First-principles data

Q: What does r2SCAN give for WNa₃O₃F₃ (R3, #146) (+2.4% strain along [0001], no Poisson relaxation)?
A: The frequency of the lowest Γ-point optical mode (negative values denote imaginary frequencies) is 128.2 1/cm, the mean high-frequency relative permittivity is 2.365, the n∞ (orientational average) is 1.538 and the birefringence (ne − no) is -0.080.

Q: What does r2SCAN+D3(BJ)-ATM give for KP₃ (I4/mcm, #140)?
A: The frequency of the lowest Γ-point optical mode (negative values denote imaginary frequencies) is 21.27 1/cm, the mean high-frequency relative permittivity is 5.475 and the n∞ (orientational average) is 2.340.

Q: What does PBEsol give for CaAg4Sb2 (R-3m)?
A: The frequency of the lowest Γ-point optical mode (negative values denote imaginary frequencies) is 49.37 1/cm.

Task: estimate the PBEsol result for Al₄N₂PAs (I4̄, #82).
Answer: frequency of the lowest Γ-point optical mode (negative values denote imaginary frequencies) 150.1 1/cm, Tr(κL)/3 at 300 K 35.22 W/(m·K), κL (⊥ c, 300 K) 37.00 W/(m·K), lattice thermal conductivity κL along c at 300 K 31.66 W/(m·K) and average lattice thermal conductivity of the isotopically pure crystal at 300 K 35.23 W/(m·K)

Q: What does SevenNet-l3i5 (machine-learned potential) give for Au₂Cu (C2/m, #12)?
A: The frequency of the lowest Γ-point optical mode (negative values denote imaginary frequencies) is 47.41 1/cm.

Task: estimate the PET-MAD-S 1.6 (machine-learned potential) result for AgCuScY (P4mm, #99).
Answer: frequency of the lowest Γ-point optical mode (negative values denote imaginary frequencies) 85.62 1/cm

Task: estimate the PBEsol result for InHg₂CuTe₄ (Cm, #8).
Answer: frequency of the lowest Γ-point optical mode (negative values denote imaginary frequencies) 20.12 1/cm

Q: What does r2SCAN give for CdZn5S4Te2 (P3m1)?
A: The frequency of the lowest Γ-point optical mode (negative values denote imaginary frequencies) is 22.81 1/cm, the Tr(κL)/3 at 300 K is 3.191 W/(m·K), the κL (⊥ c, 300 K) is 3.924 W/(m·K) and the average lattice thermal conductivity of the isotopically pure crystal at 300 K is 3.263 W/(m·K).